Simulation summary

crystal; system; theory; bond length Cl-Ru (to the surface) [Å]; height above the adsorbate-free surface's top heavy atom [Å]
Ru(0001), with a quarter layer of O in hcp hollows (2×2); Cl atom (bonded to 3 Ru of the surface) of adsorbed atomic Cl, coverage 0.99 per nm²; r2SCAN+rVV10; 2.48; 0.8